First-principles data

Crystal; Symmetry; Method; Result
ZnCd₂SeSTe; Cm, No. 8; Stillinger-Weber (force field); "isotropic shear modulus μ (Hill approximation) 29.32 GPa; Young's modulus (Voigt–Reuss–Hill average) 75.70 GPa; highest phonon frequency at q = 0 for the cell used in the calculation 392.4 cm-1; mixing energy relative to Cd₂ZnS₂Te and Cd₂ZnSe₂Te in the P3m1 structure 0.991 meV per atom; νH 0.291; longitudinal wave speed cL in a polycrystal 4.262 km/s"
TiTa5W6; Immm; MACE-MPA-0 (machine-learned potential); "isotropic shear modulus μ (Hill approximation) 83.64 GPa; Young's modulus (Voigt–Reuss–Hill average) 226.7 GPa; νH 0.355; longitudinal wave speed cL in a polycrystal 4.715 km/s; aggregate shear-wave velocity VS 2.233 km/s; elastic-constant Debye temperature TD 291.1 K"
Hf2ZrN2O3; Amm2; MACE-MPA-0+D3(BJ) (machine-learned potential); "isotropic shear modulus μ (Hill approximation) 79.53 GPa; Young's modulus (Voigt–Reuss–Hill average) 208.4 GPa; highest phonon frequency at q = 0 for the cell used in the calculation 664.3 cm-1; νH 0.310; longitudinal wave speed cL in a polycrystal 6.132 km/s; aggregate shear-wave velocity VS 3.215 km/s"
Ni₆Sc₅Mg; Immm, No. 71; PET-OMat-S (machine-learned potential); "isotropic shear modulus μ (Hill approximation) 40.65 GPa; Young's modulus (Voigt–Reuss–Hill average) 107.5 GPa; highest phonon frequency at q = 0 for the cell used in the calculation 274.9 cm-1; νH 0.323; longitudinal wave speed cL in a polycrystal 5.393 km/s; aggregate shear-wave velocity VS 2.760 km/s"
Zn₃AuPt₂; P4/mmm, No. 123; PET-OMat-S (machine-learned potential); "isotropic shear modulus μ (Hill approximation) 42.37 GPa; Young's modulus (Voigt–Reuss–Hill average) 115.7 GPa; C11 221.5 GPa; C12 99.35 GPa; C13 124.6 GPa; C33 161.0 GPa"
Ta5Mo4Co; P4/mmm; MACE-MPA-0 (machine-learned potential); "isotropic shear modulus μ (Hill approximation) 77.75 GPa; Young's modulus (Voigt–Reuss–Hill average) 211.2 GPa; C11 431.5 GPa; C12 163.9 GPa; C13 153.6 GPa; C33 424.5 GPa"
La₅NS₄; R3̄m, No. 166; SevenNet-0 (machine-learned potential); "isotropic shear modulus μ (Hill approximation) 29.59 GPa; Young's modulus (Voigt–Reuss–Hill average) 79.71 GPa; C11 117.0 GPa; C12 69.04 GPa; C13 72.27 GPa; C33 119.0 GPa"
La4As3N; Pm-3m; GGA-PBEsol; "isotropic shear modulus μ (Hill approximation) 45.75 GPa; Young's modulus (Voigt–Reuss–Hill average) 114.7 GPa; highest phonon frequency at q = 0 for the cell used in the calculation 183.0 cm-1; νH 0.254; longitudinal wave speed cL in a polycrystal 4.698 km/s; aggregate shear-wave velocity VS 2.700 km/s"
Ir₂Zr₁₂Te₃Se; P6̄, No. 174; PET-OMat-S (machine-learned potential); "isotropic shear modulus μ (Hill approximation) 41.26 GPa; Young's modulus (Voigt–Reuss–Hill average) 110.0 GPa; highest phonon frequency at q = 0 for the cell used in the calculation 226.7 cm-1; mixing energy relative to Zr₆IrTe₂ and Zr₆IrSe₂ in the P6̄2m structure 4.248 meV per atom; νH 0.333; longitudinal wave speed cL in a polycrystal 4.448 km/s"
Ag₃Au₂; R3̄m, No. 166; PET-MAD-S 1.6 (machine-learned potential); "isotropic shear modulus μ (Hill approximation) 27.47 GPa; Young's modulus (Voigt–Reuss–Hill average) 75.86 GPa; C11 149.8 GPa; C12 88.67 GPa; C13 79.26 GPa; C33 160.7 GPa"
HgP2; Pna21; SevenNet-l3i5 (machine-learned potential); "isotropic shear modulus μ (Hill approximation) 15.40 GPa; Young's modulus (Voigt–Reuss–Hill average) 42.50 GPa; νH 0.380; longitudinal wave speed cL in a polycrystal 3.627 km/s; aggregate shear-wave velocity VS 1.595 km/s; elastic-constant Debye temperature TD 185.8 K"
Cu₃Ni₂Ru₂; R3m, No. 160; PET-OMat-S (machine-learned potential); "isotropic shear modulus μ (Hill approximation) 83.64 GPa; Young's modulus (Voigt–Reuss–Hill average) 219.0 GPa; C11 338.7 GPa; C12 145.3 GPa; C13 108.3 GPa; C33 322.8 GPa"
ZrAg₂Sr₂Se₃S₂; C2/m, No. 12; SevenNet-0+D3(BJ) (machine-learned potential); "isotropic shear modulus μ (Hill approximation) 20.47 GPa; Young's modulus (Voigt–Reuss–Hill average) 54.88 GPa; highest phonon frequency at q = 0 for the cell used in the calculation 282.8 cm-1; mixing energy relative to Sr₂Ag₂ZrS₅ and Sr₂Ag₂ZrSe₅ in the C2/m structure -2.597 meV per atom; νH 0.341; longitudinal wave speed cL in a polycrystal 3.919 km/s"
Ag₂Cu₃Pd₂; Cm, No. 8; EAM (force field); "isotropic shear modulus μ (Hill approximation) 33.92 GPa; Young's modulus (Voigt–Reuss–Hill average) 94.16 GPa; highest phonon frequency at q = 0 for the cell used in the calculation 199.7 cm-1; mixing energy relative to Pd₂Ag₅ and Pd₂Cu₅ in the C2/m structure 28.44 meV per atom; νH 0.388; longitudinal wave speed cL in a polycrystal 4.260 km/s"
Mo₄NbTa₃; Im3̄m, No. 229; PET-OMat-S (machine-learned potential); "isotropic shear modulus μ (Hill approximation) 58.23 GPa; Young's modulus (Voigt–Reuss–Hill average) 160.5 GPa; C11 344.6 GPa; C12 156.8 GPa; C44 41.86 GPa; highest phonon frequency at q = 0 for the cell used in the calculation 241.2 cm-1"
Co₈Ti; I4/mmm, No. 139; EAM (force field); "isotropic shear modulus μ (Hill approximation) 57.19 GPa; Young's modulus (Voigt–Reuss–Hill average) 153.9 GPa; C11 267.7 GPa; C12 84.41 GPa; C13 146.4 GPa; C33 201.8 GPa"